Calculated properties

Calculations on Hg4SnGeSe8 (space group C2) (+3.6% uniaxial strain along [010], other dimensions held) with PET-OMAD-S (machine-learned potential) yield a strain-induced change in total energy of 4.333 meV per atom and a uniaxial normal stress (compression negative) of 1.327 GPa. Calculations on Li3Hg (space group Fm-3m) (+0.8% biaxial strain in the (110) plane) with MACE-MPA-0 (machine-learned potential) yield a strain-induced change in total energy of 0.365 meV per atom and a mean in-plane stress (negative in compression) of 0.408 GPa. With PET-OMAD-S (machine-learned potential), we obtain for wurtzite BN (-1.2% biaxial strain in the (0001) plane) a strain-induced change in total energy of 5.636 meV per atom and a mean in-plane stress (negative in compression) of -13.08 GPa. With GFN1-xTB (tight binding), we obtain for PbSi5C6 (space group P3m1) (+1.6% biaxial strain in the (10-10) plane, other dimensions held) a strain-induced change in total energy of 8.545 meV per atom and a mean in-plane stress (negative in compression) of 6.803 GPa. Calculations on SiGe (space group P63mc) (-3% biaxial strain in the (11-20) plane) with Tersoff (force field) yield a strain-induced change in total energy of 23.09 meV per atom and a mean in-plane stress (negative in compression) of -6.012 GPa. With EAM (force field), we obtain for AgCuAl (space group P3m1) (+2.4% uniaxial strain along [0001]) a strain-induced change in total energy of 3.821 meV per atom and a uniaxial normal stress (compression negative) of 3.286 GPa. With PET-OMat-S (machine-learned potential), we obtain for Sr2NiCoO6 (space group P4/mmm) (-3.6% biaxial strain in the (100) plane, other dimensions held) a strain-induced change in total energy of 29.97 meV per atom and a mean in-plane stress (negative in compression) of -12.42 GPa. Calculations on Hf2V2Si3Ge (space group Pm) (+0.8% biaxial strain in the (001) plane) with SevenNet-0 (machine-learned potential) yield a strain-induced change in total energy of 0.619 meV per atom and a mean in-plane stress (negative in compression) of 0.769 GPa. Calculations on TaNb2VO10 (space group Amm2) (-1% biaxial strain in the (100) plane) with PET-OMat-S (machine-learned potential) yield a strain-induced change in total energy of 2.043 meV per atom and a mean in-plane stress (negative in compression) of -1.985 GPa. With MEAM (force field), we obtain for Co2Ni2Al3 (space group R-3m) (+2.4% biaxial strain in the (0001) plane, other dimensions held) a strain-induced change in total energy of 13.13 meV per atom and a mean in-plane stress (negative in compression) of 6.419 GPa. With GGA-PBE, we obtain for In3AlO6 (space group R3) (-2.4% biaxial strain in the (10-10) plane) a strain-induced change in total energy of 12.07 meV per atom and a mean in-plane stress (negative in compression) of -6.583 GPa. With rigid-ion Morse (force field), we obtain for CoNiO2 (space group P2/m) (+2.4% biaxial strain in the (100) plane) (remark: doubtful) a strain-induced change in total energy of 11.38 meV per atom and a mean in-plane stress (negative in compression) of 7.851 GPa. With r²SCAN, we obtain for CdSiN2 (space group R3m) (+1% biaxial strain in the (0001) plane, other dimensions held) a strain-induced change in total energy of 2.345 meV per atom and a mean in-plane stress (negative in compression) of 3.169 GPa. With PET-OMat-S (machine-learned potential), we obtain for moganite (SiO2) (space group C2/c) (-1% uniaxial strain along [001]) a strain-induced change in total energy of 0.171 meV per atom and a uniaxial normal stress (compression negative) of -0.558 GPa. With LDA, we obtain for WS2 (space group P63/mmc) (+4.5% uniaxial strain along [1-100]) a strain-induced change in total energy of 24.75 meV per atom and a uniaxial normal stress (compression negative) of 10.11 GPa. Calculations on RuNiSi2 (space group P21) (-1% uniaxial strain along [010]) with GGA-PBEsol yield a strain-induced change in total energy of 0.919 meV per atom and a uniaxial normal stress (compression negative) of -2.421 GPa. With Tersoff (force field), we obtain for Ge3Si (space group Cm) (-1.5% biaxial strain in the (001) plane) a strain-induced change in total energy of 5.432 meV per atom and a mean in-plane stress (negative in compression) of -2.684 GPa. Calculations on NiCoAl (space group F-43m) (-1.5% biaxial strain in the (001) plane) with PET-OMat-S (machine-learned potential) yield a strain-induced change in total energy of 2.658 meV per atom and a mean in-plane stress (negative in compression) of -2.012 GPa. With SevenNet-l3i5 (machine-learned potential), we obtain for SnSi7C8 (space group P3m1) (+3% uniaxial strain along [11-20], other dimensions held) a strain-induced change in total energy of 11.47 meV per atom and a uniaxial normal stress (compression negative) of 10.79 GPa. Calculations on rock salt BaSe (space group Fm-3m) (+1.5% biaxial strain in the (001) plane, other dimensions held) with GGA-PBEsol yield a strain-induced change in total energy of 4.919 meV per atom and a mean in-plane stress (negative in compression) of 1.436 GPa. Calculations on Zn2SeTe (space group P3m1) (+3% shear strain between [11-20] and [1-100]) with Stillinger-Weber (force field) yield a strain-induced change in total energy of 2.488 meV per atom and a τ of 1.016 GPa. With optB86b-vdW, we obtain for CuZn2ScSe4 (space group I-42m) (-1% biaxial strain in the (001) plane) a strain-induced change in total energy of 0.769 meV per atom and a mean in-plane stress (negative in compression) of -0.505 GPa. With LDA, we obtain for Bi2O2Se (space group I4/mmm) (+4.5% shear strain between [100] and [001]) a strain-induced change in total energy of 2.231 meV per atom and a τ of 0.903 GPa. With GGA-PBEsol, we obtain for PbSn4SeTe4 (space group I4/mmm) (+2% biaxial strain in the (001) plane) a strain-induced change in total energy of 9.542 meV per atom and a mean in-plane stress (negative in compression) of 2.391 GPa. With PET-OMAD-S (machine-learned potential), we obtain for CoCuSi2 (space group Pmc21) (+0.75% biaxial strain in the (001) plane) a strain-induced change in total energy of 0.862 meV per atom and a mean in-plane stress (negative in compression) of 1.509 GPa. With GFN1-xTB (tight binding), we obtain for CoNi3Si8 (space group Cmmm) (+1.5% uniaxial strain along [001]) a strain-induced change in total energy of 0.950 meV per atom and a uniaxial normal stress (compression negative) of 1.047 GPa. With PET-OMAD-S (machine-learned potential), we obtain for Ni4SiGe3 (space group Pm) (-1.6% biaxial strain in the (100) plane) a strain-induced change in total energy of 3.139 meV per atom and a mean in-plane stress (negative in compression) of -2.529 GPa. With optB88-vdW, we obtain for ScGaN2 (space group R-3m) (+1% biaxial strain in the (10-10) plane) a strain-induced change in total energy of 2.252 meV per atom and a mean in-plane stress (negative in compression) of 3.262 GPa. Calculations on Al7PAs6 (space group Imm2) (-1% biaxial strain in the (001) plane) with GGA-PBE yield a strain-induced change in total energy of 1.617 meV per atom and a mean in-plane stress (negative in compression) of -1.129 GPa. With SevenNet-0 (machine-learned potential), we obtain for La2YAl3O9 (space group Cmmm) (+1.2% biaxial strain in the (001) plane) a strain-induced change in total energy of 3.292 meV per atom and a mean in-plane stress (negative in compression) of 3.993 GPa. Calculations on MgZnGeO4 (space group I212121) (-1.2% uniaxial strain along [010]) with GGA-PBE yield a strain-induced change in total energy of 0.312 meV per atom and a uniaxial normal stress (compression negative) of -0.550 GPa. Calculations on Ga5AlN6 (space group R3) (-2.4% biaxial strain in the (0001) plane, other dimensions held) with GFN1-xTB (tight binding) yield a strain-induced change in total energy of 11.69 meV per atom and a mean in-plane stress (negative in compression) of -6.417 GPa.